Computed values

Crystal  Space group  Method  Result
FeLa2RaS5  I4/mcm, No. 140  r2SCAN  magnitude of m_s(Fe) with SOC 3.25 μ_B
CoFe6Si  P4/mmm, No. 123  r2SCAN  nearest-neighbour bond length d(Fe–Co) 2.44 angstrom; shortest Fe–Fe distance 2.44 angstrom; nearest-neighbour bond length d(Fe–Si) 2.47 angstrom
Ni3Cs2S4  Fmmm, No. 69  r2SCAN  elastic constant C11 77.5 GPa; elastic constant C12 31.9 GPa; elastic constant C13 13.1 GPa; elastic constant C22 76.7 GPa; elastic constant C23 10.3 GPa; elastic constant C33 20.4 GPa
LaCu2AsN  Cmcm  r2SCAN  elastic constant C44 67.5 GPa; elastic constant C55 70.3 GPa; elastic constant C66 50.6 GPa
C8H18S2Te  C2/c, No. 15  r²SCAN+rVV10  nearest-neighbour bond length d(C–H) 1.09 angstrom; shortest C–C distance 1.52 angstrom; nearest-neighbour bond length d(C–S) 1.87 angstrom; nearest-neighbour bond length d(Te–S) 2.41 angstrom
ScBeKF6  P2_1/m, No. 11  r2SCAN  computed direct band gap 6.81 eV
TlAg2PdBr8  P2/m  r²SCAN+rVV10  computed band gap 0.00 eV
InIr5Ti4  P4/mmm, No. 123  r2SCAN  ε″ (interband, 3 eV) 24; ε″ (interband, 5 eV) 15
CsRe(PO4)2  P-3  r2SCAN  nearest-neighbour bond length d(P–O) 1.48 angstrom; nearest-neighbour bond length d(Re–O) 1.95 angstrom; nearest-neighbour bond length d(Cs–O) 3.14 angstrom
RhLa2  R-3m, No. 166  r2SCAN  nearest-neighbour bond length d(La–Rh) 2.88 angstrom
CuPt4Pd4  I4/mmm, No. 139  r2SCAN  ε″ (interband, 3 eV) 12; ε″ (interband, 5 eV) 4.6
Mn3Co3Cu2O16  Cm, No. 8  r²SCAN+U shifted to the HSE06 gap  index of refraction at 589 nm for light polarized 25° from the c-axis 3.43; index of refraction at 589 nm along a principal axis tilted 47° from b 3.40; refractive index at 589 nm in a direction 39° from the a axis 3.41